{"compound": "Ba1.25Sr0.75SiO4", "space_group": "Pnma", "system": "random alloy", "method": "r2SCAN", "remark": "The cell didn't keep the structure that is given, since the atoms of one kind of site moved 0.26 Å together, so its values are those of a distorted form", "atomic volume [Å³ per atom]": 15.3}